According to r²SCAN+rVV10, tetragonal KAg2SbS4 (I-42m, tetragonal) has a formation energy of -0.48 eV/atom.

According to r²SCAN+rVV10, NaLiCl2 (Fd-3m) has a formation energy of -2.12 eV/atom.

As measured, CaNb2O6 (Pbcn) has a formation enthalpy of -2675.2 kJ/mol (298 K). According to DFT-HSE06, CaNb2O6 (P-3) has a formation energy of -2.94 eV/atom.

According to DFT-r2SCAN, Ni2ZrSi (P63/mmc) has a formation energy of -0.76 eV/atom.